Crystal  Space group  Case  expt.  Theory  Calculated band gap [eV]
Mo2IrCo5  #38  -  -  rev-vdW-DF2  0.0
ScTiPd  P-62m  -  -  HSE06 hybrid DFT  0.0
ordered ZnS0.25Se0.75  #38  -1% uniaxial strain along [010]  -  HSE06 hybrid DFT  2.5
Na3VSSe3  #160  -  -  DFT (PBEsol)  1.6
TiWCSi  #160  +2.4% biaxial strain in the (0001) plane, other dimensions held  -  r2SCAN meta-GGA  0.0
Y6Ir3CoNi2Zn3  #44  -1.5% uniaxial strain along [001]  -  r2SCAN meta-GGA  0.0
Ir3Fe  Cmcm  +2% biaxial strain in the (001) plane  -  HSE06 hybrid DFT  0.0
HfTaO4  P4/nmm  -  -  GAM  0.0
MoCr3Al2C2  #156  +1% biaxial strain in the (10-10) plane, other dimensions held  -  HSEsol  0.0
HfFe4Al8  #139  at 7.5 GPa  -  PBEsol+DMFT  0.0
Sr2Mn4PbSi3  #38  on the lattice of Sr2Mn4Si3Ge  -  HSEsol  0.0
Na2GeN2  #12  -  -  DFT (PBEsol)  0.4
TiW2Al6  C222  -  -  SCAN  0.0
Mg2SnSe4  I-42m  -  -  evGW0@r²SCAN  3.5
Cu2MgGeS2Se2  #5  -  -  TASK  1.4
Ag2MnWO6  #146  -  -  HSE06 hybrid DFT  2.6
Mg6SnO8  #225  +1.5% biaxial strain in the (001) plane  -  PBEsol+D3(BJ)  3.7
Pb2CdSnTe4  R3m  at 1.5 GPa  -  HSE06 hybrid DFT  0.5
geikielite (MgTiO3)  R-3  R-3 order with 25% unlike pairs  MgTiO3 (R-3): band gap = 3.7 eV (298 K)  DFT (PBEsol)  3.6
C4H6N2S2Ge  Pmmn  -  -  HSE06+D3  4.6
Li9Mg2CoO3  #164  -  -  HSE06 hybrid DFT  0.0
Co2Cu5Al  R-3m  -1.5% uniaxial strain along [0001]  -  DFT (PBEsol)  0.0
Heusler Co2FeSi  -  -  -  HSEsol  0.0
VFeCoSi  #93  -  -  r2SCAN meta-GGA  0.0